Calculated properties

- WRu2Ag in Ama2: r2SCAN+SOC average volume per atom 14.7 A^3/atom